r²SCAN run on NaAgBaFeV2O8 [P3m1] (remark: doubtful: the cell and its end members may not have kept one structure) finished: energy of mixing from Na2BaFeV2O8 and Ag2BaFeV2O8 in the P-3m1 structure = 59.85 meV/atom